DFT results

| formula | symmetry | case | method | remark | result |
|---|---|---|---|---|---|
| hexagonal CdTe | - | (0001) biaxial strain, ε$_{∥}$ = +1%, ε$_{⊥}$ = 0 | SevenNet-0 (machine-learned potential) | - | strain energy E$_{s}$ 1.736 meV per atom; mean biaxial stress (tension positive) 0.748 GPa |
| bronze-phase TiO$_{2}$ | - | -1.5% (001) biaxial strain | Buckingham (force field) | - | strain energy E$_{s}$ 6.734 meV per atom; mean biaxial stress (tension positive) -6.206 GPa |
| 10H-ZnS | P6$_{3}$mc, no. 186 | ε = +4.5% along [0001], all other strain components zero | Stillinger-Weber (force field) | - | strain energy E$_{s}$ 12.71 meV per atom; applied uniaxial stress (σ > 0 for tension) 4.798 GPa |
| Ti$_{3}$Sr$_{2}$BaO$_{9}$ | P4/mmm, no. 123 | +1.6% (001) biaxial strain | r²SCAN | - | strain energy E$_{s}$ 6.599 meV per atom; mean biaxial stress (tension positive) 5.555 GPa |
| ThCr2Si2-type Co$_{2}$LaP$_{2}$ | I4/mmm, no. 139 | +2% (110) biaxial strain | SevenNet-l3i5 (machine-learned potential) | - | strain energy E$_{s}$ 6.578 meV per atom; mean biaxial stress (tension positive) 3.238 GPa |
| GeSiO4 | C2221 | -0.5% biaxial strain in the (010) plane | PBEsol | - | strain energy E$_{s}$ 0.102 meV per atom; mean biaxial stress (tension positive) -0.221 GPa |
| Sn$_{2}$NiCuAg$_{4}$ | Pm, no. 6 | -3.6% (010) biaxial strain | PET-OMat-S (machine-learned potential) | - | strain energy E$_{s}$ 13.53 meV per atom; mean biaxial stress (tension positive) -3.878 GPa |
| AlB$_{3}$Sb$_{4}$ | P-43m, no. 215 | +4.5% shear, axes [001] and [110] | LDA | doubtful: it includes the strain energy of another functional's geometry | strain energy E$_{s}$ 8.173 meV per atom |
| Pb2NbTiO6 | P4/mmm | +1% uniaxial strain along [110] | MACE-MPA-0 (machine-learned potential) | - | strain energy E$_{s}$ 0.691 meV per atom; applied uniaxial stress (σ > 0 for tension) 1.677 GPa |
| Bi6Te5Se | P3m1 | -3% biaxial strain in the (0001) plane, other dimensions held | PET-OMAD-S+D3(BJ) (machine-learned potential) | - | strain energy E$_{s}$ 18.05 meV per atom; mean biaxial stress (tension positive) -3.360 GPa |
| Pt3Zn3Sn2 | Pmm2 | +2% biaxial strain in the (010) plane | PBEsol | doubtful | strain energy E$_{s}$ 7.058 meV per atom |
| Sn$_{2}$GeSiO$_{8}$ | Cmmm, no. 65 | ε_[001] = -2.4%, uniaxial | PBEsol | - | strain energy E$_{s}$ 6.863 meV per atom; applied uniaxial stress (σ > 0 for tension) -8.877 GPa |
| MnS | R-3m, no. 166 | +1.2% (0001) biaxial strain | PET-OMat-S (machine-learned potential) | - | strain energy E$_{s}$ 1.822 meV per atom; mean biaxial stress (tension positive) 1.425 GPa |
| Ga2SiO5 | Pnnm | +1% biaxial strain in the (010) plane | SevenNet-l3i5+D3(BJ) (machine-learned potential) | - | strain energy E$_{s}$ 1.734 meV per atom; mean biaxial stress (tension positive) 2.311 GPa |
| Sc5AlN6 | C2/m | +1% uniaxial strain along [100], other dimensions held | SevenNet-0+D3(BJ) (machine-learned potential) | - | strain energy E$_{s}$ 1.273 meV per atom; applied uniaxial stress (σ > 0 for tension) 3.780 GPa |
| NiPdFe | Imm2, no. 44 | ε_[010] = -2%, uniaxial | EAM (force field) | - | strain energy E$_{s}$ 0.622 meV per atom; applied uniaxial stress (σ > 0 for tension) -0.718 GPa |
| ZnMgO$_{2}$ | R-3m, no. 166 | -1.5% (0001) biaxial strain | PBEsol | - | strain energy E$_{s}$ 5.227 meV per atom; mean biaxial stress (tension positive) -5.707 GPa |
| tetragonal perovskite TiPbO$_{3}$ | - | +0.8% (001) biaxial strain | PBEsol | - | strain energy E$_{s}$ 0.866 meV per atom; mean biaxial stress (tension positive) 1.314 GPa |
| MgKH$_{3}$ | Pm-3m, no. 221 | +1.5% (001) biaxial strain | PBEsol | - | strain energy E$_{s}$ 1.013 meV per atom; mean biaxial stress (tension positive) 1.160 GPa |
| InS | C2/m, no. 12 | +0.5% (001) biaxial strain | revPBE+D3(BJ) | - | strain energy E$_{s}$ 0.360 meV per atom; mean biaxial stress (tension positive) 0.516 GPa |
| SnGeSi$_{2}$O$_{8}$ | C2, no. 5 | -2% (010) biaxial strain | MACE-MPA-0 (machine-learned potential) | - | strain energy E$_{s}$ 1.778 meV per atom; mean biaxial stress (tension positive) -0.839 GPa |
| beta-Y2Si2O7 | C2/m | +1.6% uniaxial strain along [001], other dimensions held | MACE-MPA-0 (machine-learned potential) | - | strain energy E$_{s}$ 1.959 meV per atom; applied uniaxial stress (σ > 0 for tension) 2.897 GPa |
| AlIn$_{2}$As$_{2}$Sb | Imm2, no. 44 | ε_[001] = +1.2%, uniaxial | r²SCAN | - | strain energy E$_{s}$ 0.706 meV per atom; applied uniaxial stress (σ > 0 for tension) 0.670 GPa |
| Ga$_{2}$TeSe | P-3m1, no. 164 | ε_[1-100] = -0.75%, uniaxial | MACE-MPA-0+D3(BJ) (machine-learned potential) | - | strain energy E$_{s}$ 0.296 meV per atom; applied uniaxial stress (σ > 0 for tension) -0.470 GPa |
| Zn$_{3}$PbSe$_{2}$Te$_{2}$ | Cm, no. 8 | +2.4% (010) biaxial strain | PBE+D3 | - | strain energy E$_{s}$ 6.038 meV per atom; mean biaxial stress (tension positive) 1.367 GPa |
| Sn$_{2}$CsCl$_{5}$ | I4/mcm, no. 140 | +2% (001) biaxial strain | PBE | - | strain energy E$_{s}$ 1.511 meV per atom; mean biaxial stress (tension positive) 0.437 GPa |
| Al$_{2}$AsP | R3m, no. 160 | +1% (11-20) biaxial strain | GFN1-xTB (tight binding) | - | strain energy E$_{s}$ 1.768 meV per atom; mean biaxial stress (tension positive) 1.307 GPa |
| Cs2PtC2 | P-3m1 | +1.5% uniaxial strain along [0001] | PET-OMat-S (machine-learned potential) | - | strain energy E$_{s}$ 5.606 meV per atom; applied uniaxial stress (σ > 0 for tension) 3.842 GPa |
| InHg | R-3m, no. 166 | +2.4% (0001) biaxial strain | r²SCAN | doubtful: the k-mesh, or the interpolation on it, may be too coarse | strain energy E$_{s}$ 2.111 meV per atom; mean biaxial stress (tension positive) 0.391 GPa |
| ZnCdLi$_{6}$ | R-3m, no. 166 | -3.6% (0001) biaxial strain | MACE-MPA-0 (machine-learned potential) | - | strain energy E$_{s}$ 7.365 meV per atom; mean biaxial stress (tension positive) -1.946 GPa |
| CdZnSn2O6 | R3 | +1.5% shear strain between [11-20] and [0001] | PBE | - | strain energy E$_{s}$ 0.148 meV per atom; τ 0.294 GPa |
| Ge7C | P3m1 | +1.6% biaxial strain in the (0001) plane | r²SCAN | - | strain energy E$_{s}$ 5.932 meV per atom; mean biaxial stress (tension positive) 2.997 GPa |